Calculations on Mg4Ni3In in P4/mmm (using the Mg4Pd3In cell parameters) with SCAN+rVV10 yield a density of states within about 0.2 eV of the Fermi level of 0.552 states/eV per atom.